Simulation summary

Task: estimate the PBEsol result for Si: the Si(001) surface with 1 As, 1 P and 4 H added, structure e6de13.
Answer: energy from the start -0.71 eV